First-principles data

Compound	Symmetry	Theory	Limiting solar efficiency of a film 100 nm thick [%]
BaCuO2	Cmcm	an independent-particle absorption spectrum (r2SCAN+U)	24.3